Simulation summary

Calculations on Mg(ClO₃)₂·6H₂O (#14) with r2SCAN+rVV10 yield a formation energy from the elements of -0.97 eV atom⁻¹. With r2SCAN+rVV10, we obtain for FrRb₃At₄ (#65) a formation energy from the elements of -1.50 eV atom⁻¹.